We ran r²SCAN on Mn_Ge× (10-fold site) in rhombohedral Mn₁₂Ge₅ in R32 (34-atom supercell) and found that its density of states within about 0.4 eV of the Fermi energy is 0.692 states/eV per atom, its spin polarization near the Fermi level is -45.48 %, its total magnetic moment per cell is 87.65 μB and its maximum site-projected spin moment is 3.847 μB.
We ran PBEsol on tetragonal AlPt₂CaSi in P4/nmm and found that its density of states within about 0.4 eV of the Fermi energy is 0.537 states/eV per atom.
We ran r²SCAN on orthorhombic Pd₂B in Pnnm and found that its density of states within about 0.4 eV of the Fermi energy is 0.253 states/eV per atom.
When B substituting for C (site 1 of 3) in Ti2W2AlC3 in P63mc (16.7% B) is calculated with PBEsol, the density of states within about 0.4 eV of the Fermi energy is 0.256 states/eV per atom.
We ran PBEsol on rhombohedral TaTiC in R3m and found that its density of states within about 0.4 eV of the Fermi energy is 0.658 states/eV per atom.
When Oᵢ× in trigonal Al₄Cu₂AgIr in P3m1 (32-atom supercell) is calculated with HISS, the density of states within about 0.4 eV of the Fermi energy is 0.206 states/eV per atom.
When Nᵢ× in trigonal Zn₃Rh₂IrZr₃ in P31m (27-atom supercell) is calculated with TASK, the density of states within about 0.4 eV of the Fermi energy is 0.597 states/eV per atom.
We ran BEEF-vdW on monoclinic NiNbZrP in P2₁/m and found that its density of states within about 0.4 eV of the Fermi energy is 0.756 states/eV per atom.
When a neutral Bi-on-Ag antisite (site 5 of 7) in AuAg14Bi in Amm2 (32-atom cell) is calculated with HSE06, the density of states within about 0.4 eV of the Fermi energy is 0.225 states/eV per atom.
When a neutral H interstitial in Pt3In in C2/m (32-atom cell) is calculated with HSE06, the density of states within about 0.4 eV of the Fermi energy is 0.399 states/eV per atom.
When Co_W (6-fold site) in monoclinic W₂As₃ in C2/m (on 1 of 12 sublattice sites) is calculated with PBEsol, the density of states within about 0.4 eV of the Fermi energy is 0.416 states/eV per atom.
We ran optB86b-vdW on ZrNi2Si2 in I4/mmm and found that its density of states within about 0.4 eV of the Fermi energy is 0.603 states/eV per atom.